Computed values

According to PBEsol, wolframite-type MgO4W (+1.5% [100] uniaxial strain) has a strain-induced change in total energy of 1.083 meV per atom and a uniaxial stress (tension positive) of 2.334 GPa.

According to PBEsol, ordered Ge0.125Si0.875 in P-4m2 has a computed electronic band gap of 0.4 eV.